Calculated properties

optB86b-vdW predicts that ZrTiN2 (R-3m) has a density of states within about 0.4 eV of the Fermi level of 0.368 states/eV per atom. r²SCAN+D3(BJ) predicts that a neutral Al-on-P antisite (AlP) in GaAl2PAs2 (P3m1) (24-atom cell, from the pure elements) (remark: doubtful: it includes the strain energy of another functional's geometry) has a formation energy of 4.3 eV. PBE predicts that the (0 0 1) face of Ni2GeSi (P21) (9.2 Å film) (remark: doubtful: it includes the strain energy of another functional's geometry) has a surface energy of 0.6 J/m². r2SCAN predicts that Br incorporated on the Te sublattice (BrTe) in a sheet of indium monotelluride (InTe) (1 in 18) has a computed widest gap near the Fermi level of 1.599 eV and a computed gap between filled and empty levels of 0.000 eV. PBE gives a sheet of Pd5AlI2 (I4/mmm) (1 layer) (remark: doubtful) a density of states within about 0.2 eV of the Fermi level of 0.449 states/eV per atom. PBE predicts that a neutral O-site vacancy (VO) in lithium niobate-type TiFeO3 (40-atom cell) has a net spin moment of the cell of 0.016 μB and a largest spin moment on one atom of 3.459 μB. Stillinger-Weber (force field) gives CdHg2S3 (P3m1) a volume of 25 Å³ per atom. PW91 gives ZrTiSiGe (Pm) (remark: doubtful: it includes the strain energy of another functional's geometry) a formation energy of -0.7 eV per atom. r2SCAN predicts that As incorporated on the S sublattice (AsS) in InTaS2Se2 (P21/c) (6.25% As) (remark: doubtful: the average over energy may be far from the value at the Fermi level itself, and can even change the other way) has a density of states within about 0.4 eV of the Fermi level of 0.242 states/eV per atom. PW91 gives luzonite-type AlGa3As4 a volume of 24 Å³ per atom. Experiment gives bulk GaSb (zincblende, F-43m) a band gap of 0.75 eV (300 K). r2SCAN gives the (1 1 0) face of zincblende gallium antimonide (F-43m) (8.6 Å film) a computed band gap of 0.7 eV. r2SCAN gives the (11-20) face of lutetium fluoride (LuF3) (P-3m1) (5.8 Å film) a mean distance to the nearest neighbour of 2.148 Å, a distance between the film's outermost nuclei of 4.976 Å and a shortest distance between two atoms of 2.107 Å. PBEsol gives Al incorporated on the Zn sublattice (AlZn) in Cs3ZnBr5 (I4/mcm) (1 in 4) a lattice constant a of 9.537 Å, a lattice constant c of 15.18 Å, a mean distance from the doped site to its 4 nearest neighbours of 2.526 Å and a change in volume per atom of 1.202 %. PBE gives the (100) surface of Zn3STe2 (I-4m2) (4.2 Å film) an ionization energy of 5.2 eV. LDA gives a neutral Si vacancy in HfSiO4 (I41/amd) (36-atom cell, from the pure elements) (remark: doubtful: it includes the strain energy of another functional's geometry) a formation energy of 15.6 eV. PBE+D3(BJ) gives a 2D sheet of SnSSe (C2/m) (1 layer) an ionization energy of 6.1 eV. SevenNet-l3i5+D3(BJ) (machine-learned potential) predicts that In4Al4As3PSb4 (R3m) has an elastic constant C44 of 17.79 GPa, a highest zone-centre vibration of the computed cell of 413.7 cm⁻¹ and an energy of mixing from InAlAsSb and InAlPSb in the R3m structure of -3.643 meV/atom. LDA predicts that Sb incorporated on the Mo sublattice (SbMo) in NbMoS2Se2 (P-6m2) (1 in 4) (remark: doubtful: it includes the strain energy of another functional's geometry) has a substitution energy of 4.6 eV. PBEsol gives P incorporated on the S sublattice (PS) in a sheet of In6TeSe3S2 (1 in 6) (remark: doubtful) an ionization energy of 5.8 eV. PBEsol predicts that the (111) surface of L12 Ni3Mn (Pm-3m) (6.1 Å film) has a mean distance to the nearest neighbour of 2.451 Å, a distance between the film's outermost nuclei of 4.143 Å and a shortest distance between two atoms of 2.445 Å. HSE03 gives the (11-20) face of InBNP (P3m1) (5.1 Å film) an ionization energy of 5.3 eV. r2SCAN predicts that a neutral Co-on-Fe antisite (CoFe) in FeCoB2 (Pmn21) (32-atom cell, from the pure elements) (remark: doubtful: it includes the strain energy of another functional's geometry) has a formation energy of -0.1 eV. PBEsol predicts that the (0 1 0) face of Al4As3Sb (Cm) (6.2 Å film) has an ionization energy of 5.2 eV. PBE predicts that C substituting for N (next to 6 Sc) in Sc4InN5 (C2/m) (1 in 15) (remark: doubtful: it includes the strain energy of another functional's geometry) has a substitution energy of 3.7 eV. PBEsol predicts that the (11-20) face of In2CS (P3m1) (3.8 Å film) has a surface energy of 0.7 J/m². PBE predicts that a neutral N-site vacancy (VN) (site 4 of 8) in GeHf5N8 (Pm) (28-atom cell) (remark: doubtful) has a net spin moment of the cell of 0.333 μB and a largest spin moment on one atom of 0.087 μB. PBE gives Mn incorporated on the Cu sublattice (MnCu) in 2H-copper gallium oxide (P63/mmc) (1 in 8) a lattice constant a of 3.015 Å, a lattice constant c of 11.62 Å, a mean distance from the doped site to its 2 nearest neighbours of 1.903 Å and a change in volume per atom of 0.586 %. optB86b-vdW gives Bi incorporated on the Te sublattice (BiTe) (site 6 of 8) in W3MoTe8 (Pm) (6.25% Bi) a density of states within about 0.4 eV of the Fermi level of 0.325 states/eV per atom. PBE gives the (010) surface of TiTaNbMo3 (Cmm2) (9.1 Å film) a density of states within about 0.2 eV of the Fermi level of 1.006 states/eV per atom. PBE gives TaNbAl6 (C2/m) a density of states within about 0.4 eV of the Fermi level of 0.164 states/eV per atom. PET-MAD-S 1.6+D3(BJ) (machine-learned potential) predicts that SnGeSb4Te8 (Cm) has a volume of 32 Å³ per atom. PBEsol predicts that the (010) surface of Hg2ZnTe3 (Imm2) (6.9 Å film) has an electron affinity of 4.2 eV.